Computed values

With r2SCAN+rVV10 with HSE06 band edges, we obtain for Fm-3m Pt(111) on P63mc MgTe(11-20) (remark: this method failed a lab check: a barrier's change between two metals on one substrate) an electron barrier height of 1.35 eV and a hole barrier height of 1.77 eV.

Calculations on the ML WSi2N4/Sc(0001) interface with r2SCAN+rVV10 with HSE06 band edges (remark: this method failed a lab check: a barrier's change between two contacts, against spectra) yield an electron barrier height of 0.00837 eV and a hole barrier height of 2.69 eV.

Calculations on Fm-3m ScSb(100) on Fm-3m CdF2(110) with r2SCAN+rVV10 with HSE06 band edges (remark: this method failed a lab check: a barrier's change between two metals on one substrate) yield an electron barrier height of 0.277 eV and a hole barrier height of 4.95 eV.

With r2SCAN+rVV10 with HSE06 band edges, we obtain for Fm-3m Li3Sb(111) contacted by P6_3/mmc Zr(0001) (remark: this method failed a lab check: a barrier's change between two metals on one substrate) an electron barrier height of 0.292 eV and a hole barrier height of 0.737 eV.